Crystal  Space group  Method  Result
Si3TeO9  No. 176  DFT-r2SCAN  calculated E_gap 4.05 eV
BaSr2(O2)3  P-1  DFT-r2SCAN  self-trapping energy of the hole polaron 1.16 eV; self-trapped hole level depth 2.55 eV
Bi2SiO5  Cmc21  r2SCAN, averaged at 300 K, over all directions  ⟨m_h*⟩ 1.58 m0
CsNb2O5  Pnma  DFT-r2SCAN  bulk modulus B 67 GPa